Computed values

CsPdRbS2 (Imm2, orthorhombic); r2SCAN+SOC; computed energy gap: 1.28 eV
HfIn5Lu2 (Cmmm, orthorhombic); HSE06 hybrid DFT; computed energy gap: 0.00 eV
Ta5W (P4/mmm), (110) surface, 9.2 Å film; HISS; computed energy gap: 0.00 eV
Au2InSb (Pm, monoclinic); DFT (PBEsol); computed energy gap: 0.00 eV
Hf3Se10TiZr (Cm, monoclinic), two-dimensional (2D) nanosheet, 1 layer; HSE06+D3; computed energy gap: 0.96 eV
(100) D0a NbPt3 surface, 6.8 Å film; HSE06 hybrid DFT; computed energy gap: 0.00 eV
S5Se3 (P1, triclinic); HSE06+D3(BJ); computed energy gap: 2.44 eV
BaCu2Al (R-3m), (11-20) surface, 12.8 Å film; HSE12; computed energy gap: 0.00 eV
Ti2TaNb3 (P-1), (001) surface, 13.8 Å film; vdW-DF-cx; computed energy gap: 0.00 eV
Hf2CuGa (Fm-3m), (110) surface, 9.2 Å film; r2SCAN+D3(BJ)+SOC; computed energy gap: 0.00 eV
Hf5Mn4Ga (P4/mmm); HSE06 hybrid DFT; computed energy gap: 0.00 eV
AsGa4InP4 (C2, monoclinic); r2SCAN meta-GGA; computed energy gap: 1.51 eV
LiRbSe (P4/nmm, tetragonal); SCAN; computed energy gap: 3.08 eV
Al2Te5 (C2/m, monoclinic), two-dimensional (2D) nanosheet, 2 layers; vdW-DF3-opt1; computed energy gap: 1.07 eV
ILi (Fm-3m, cubic); DFT-LDA; computed energy gap: 4.08 eV [measured: band gap 6.1 eV (rock salt, mostly low-temperature values)]
Ni5Cu (P4/mmm); HSE06 hybrid DFT; computed energy gap: 0.00 eV